First-principles data

formula, space group, case, method, ρλ along the a axis at constant λ [×10⁻¹⁶ Ω m²], "(ρ₀λ)_c, constant mean free path [×10⁻¹⁶ Ω m²]", resistivity-mean free path product ρλ in the constant-λ approximation (from the orientationally averaged conductivity) [×10⁻¹⁶ Ω m²]
TaMo2B2, P4/mbm, r2SCAN structure, GGA-PBEsol, 9.64, 10.9, 10.0
Ca3Ag2Al7, "R-3m, no. 166", structure optimized with r2SCAN, GGA-PBEsol, 13.0, 25.2, 15.5